DFT results

Compound & Space group & Theory & Result \\
\hline
TlSn2VF8 & P-1 & r2SCAN+U shifted to the HSE06 gap & zero-frequency electronic refractive index 1.79; ion-clamped dielectric constant 3.21; index of refraction n for 589 nm light 1.84; double refraction at long wavelengths 0.109; birefringence Δn at 589 nm 0.138; Abbe coefficient 24 \\
TiV2W2 & P21/m & r2SCAN & modulus of rigidity 66.4 GPa; Young's modulus E 179 GPa; Poisson ratio 0.34; crystallographic density Dx 11.5 g/cm3; bulk modulus under hydrostatic loading 191 GPa; universal elastic anisotropy (AU) 0.38 \\
Ca3W2Si3O12 & Ia-3d & r2SCAN+U & formation energy relative to the convex hull 51 meV atom⁻¹; crystallographic density Dx 5.45 g/cm3 \\
Ni6SnTe2 & I4mm & r2SCAN & resistivity × MFP, worst axis 48.2 ×10⁻¹⁶ Ω m²; current spin polarisation P 13 % \\
Rb2B10O14(OH)4·H2O & P-1 & r2SCAN & formation energy relative to the convex hull 0.0 meV atom⁻¹; cohesive energy per atom 5.78 eV/atom; crystallographic density Dx 2.45 g/cm3 \\
Zr4Ag3Au & P4mm & r2SCAN & unscreened free-carrier plasma energy ħω_p 4.06 eV; lowest of the three principal unscreened plasma energies 3.85 eV; lowest-energy plasmon 12.72 eV; total solar absorptance of an opaque surface 44 %; visible light transmittance of a 10 nm film 17 %; width of the photon-energy range with hyperbolic dispersion 0.00 eV \\
Sc6Ni5Ir & Cmmm & r2SCAN & electronic density of states at the Fermi level N(EF) 0.63 per eV per atom \\
Ti8In2Sb & C2/m & r2SCAN & mean Ti Bader volume 15.1 Å3; mean In Bader volume 26.0 Å3; mean Sb Bader volume 28.5 Å3 \\